DFT results

| Compound | Symmetry | Case | Theory | Remark | Result | observed |
|---|---|---|---|---|---|---|
| hexagonal Mg₂Ni | - | (101̄1) slab, non-spin-polarized | r2SCAN | - | work function 3.66 eV | - |
| GeNF | No. 166 | - | r2SCAN+D4 | - | density 4.51 g/cm³; energy above competing phases 104 meV/atom | - |
| NbN on 2.5 nm HfO2 and 0.4 nm SiO2, cap plane with 3 Sc, oxygen plane with 2 N | - | - | PBEsol rigid separation | - | work of separation 4.57 J/m² | - |
| RbIrGe | No. 129 | - | PBE | - | density 5.90 g/cm³; cohesive energy 4.21 eV/atom; states at Fermi level 0.27 per eV per atom | - |
| ordered BeGa₂.₅Al₀.₅I₆ | No. 4 | - | r2SCAN+rVV10 | - | formation energy -0.48 eV/atom | - |
| AlSBr | No. 24 | - | r2SCAN+rVV10 | - | net magnetic moment 0.00 μB/atom | - |
| V8Al4C3N | P-3m1 | - | r2SCAN | - | net magnetic moment 0.00 μB/atom | - |
| Si dimer terminated by F on the left atom and Cl on the right at a strain of +1% | - | - | PBE | - | strain and crowding energy 0.21 eV per dimer | - |
| Ba2ThN2 | P-3m1 | - | HSE06 | - | computed band gap 0.00 eV | - |
| Rb2O | P-3m1 | - | rev-vdW-DF2 | - | formation energy -1.03 eV/atom | Rb2O (antifluorite, Fm-3m): formation enthalpy = -330 kJ/mol (298 K) |
| Ca5Au3 | I4/mcm | - | PBE | - | computed band gap 0.00 eV | - |
| Al2O3: α-Al2O3 with 1 C, 1 N and 1 H added, and 1 Al removed, in charge state −1, structure 9b4c2d | - | - | Our DFT code (PBEsol) | - | energy from the start -0.60 eV | - |
| 20 µm thick 3C-BN layer doped at 4 × 10¹⁵ cm⁻³ | - | - | Quantum ESPRESSO (PBE) | an upper limit | log10 of the tunnelling current at breakdown -20 A/cm² | - |
| Ti₂BBr₂ | No. 166 | - | rev-vdW-DF2 | - | barrier to sliding 1.08 meV/Å²; barrier to sliding, at the harder gap if there are two 1.08 meV/Å² | - |
| Ni₃Ag₂Ge | No. 2 | - | r2SCAN | - | formation energy -0.05 eV/atom | - |
| neighboring La–vacancy pair in HfO₂ (4-fold vacancy site, Δμ(O) = −4.15 eV) | - | - | VASP (HSE06 single points, Freysoldt) | - | depth of the first electron 2.13 eV; relaxation energy of the first electron 1.17 eV | - |